First-principles data

Ir2CoPdSi2 (space group P3m1) (-3% biaxial (0001) strain at constant perpendicular cell length) was studied in HSEsol, where its density of electronic states g(E) within roughly 0.4 eV on either side of the Fermi level equals 0.274 states/eV per atom, its spin polarisation of the electronic states near the Fermi level equals -16.30 % and its max. atomic spin moment ms equals 1.999 Bohr magnetons.
Within r²SCAN+rVV10, HfTa2TiO8 (space group P2/m) is found to have a density of electronic states g(E) within roughly 0.4 eV on either side of the Fermi level of 0.329 states/eV per atom, a spin polarisation of the electronic states near the Fermi level of 73.92 % and a max. atomic spin moment ms of 0.944 Bohr magnetons.
Within r²SCAN, BaVNiAs2 (space group I-4m2) (spins parallel) is found to have a density of electronic states g(E) within roughly 0.4 eV on either side of the Fermi level of 0.477 states/eV per atom, a spin polarisation of the electronic states near the Fermi level of 39.52 % and a max. atomic spin moment ms of 1.561 Bohr magnetons.
Within WC, magnesium germanide (space group Pnma) (under biaxial strain of +1.6% in the (001) plane) is found to have a density of electronic states g(E) within roughly 0.4 eV on either side of the Fermi level of 0.210 states/eV per atom.